formula  space group  method  bulk modulus [GPa]
triclinic La8Mo7O24  P-1  r²SCAN+U  151
CeTm2Co  Pnma  r²SCAN  54
trigonal TlScTeO6  P321  r²SCAN  148
rhombohedral Sb2(TeO6)(SO4)2  R-3  r²SCAN  34
tetragonal Sr2MgF6  I4/mmm  r²SCAN+rVV10  76
monoclinic Mg2HfTiN4  C2  r²SCAN+rVV10  192
orthorhombic TiW2B4  Immm  r²SCAN  323
CsIr2Si2  I4/mmm  r²SCAN  50